At the transition-state theory on rev-vdW-DF2//r²SCAN+rVV10 (no better than guessing on published processes) level, the initial uptake of Hf(NO3)4 after the inhibitor aniline (100 Pa; a layer with a one-molecule gap in each cell wherever it stays) on uncovered W(110) vs. NH₂/NH-terminated amorphous Si₃N₄ (4.3 and 4.3 per nm² respectively) (p_precursor = 10 Pa) (remark: this method missed its lab check on sticking probabilities; first steps on ideal surfaces, not a film's selectivity; one patch of a glass that a learned potential made; the limits are for a further step that takes 1 s or no time; the slab has a lower form; this approach missed its lab check on selectivity; uptake on Si3N4 may be too high; uptake on W(110) may be too high) shows a lower limit of log10 of the uptake rate on W(110) over that on Si3N4 (150 °C) of 0.0 and a upper limit of log10 of the uptake rate on W(110) over that on Si3N4 (150 °C) of 1.6.